Calculated properties

clean monoclinic WO3(001) surface, etch step ClF3(g) → ClF (on 1 O) + 2 F (each on 1 W) (ClF3 breaking its Cl-F bond), periodic surface cell, 1.08 nm² in area by HSE06-D3(BJ)//r²SCAN+rVV10 (remark: not checked against measurements) → energy of reaction, separated reactants to product -1.24 eV
Ti(CH2)Cl3* → TiCl3* + CH2* on the Si/Ti-terminated C54-TiSi2(131) surface, indexed with a < b < c by RPBE//rev-vdW-DF2 (remark: this method puts whole depositions too far uphill) → reaction energy with each species adsorbed separately -0.88 eV
vitreous GeSe, reaction Ge-Ge + H2S → Ge-SH + H-Ge of one molecule with one Ge-Ge bond, min. found across such bonds by r²SCAN on r²SCAN+rVV10 geometries (remark: the same calculation in r2SCAN+rVV10 missed its lab check on reaction energies; a learned potential made the glass) → energy of reaction from the separated gas molecule and glass, negative when energetically favored 0.73 eV
CH3CH2I* → C2H5* + I* on acac-precovered Mo(110) (2.3 acac/nm²), 1.75 nm² cell, acac: acetylacetonate by optB88-vdW//rev-vdW-DF2 (remark: not checked against measurements; the layer rearranges into a higher form than its reference, and a lower one may exist; the layer has a lower arrangement that the search missed) → reaction energy with each species adsorbed separately -1.82 eV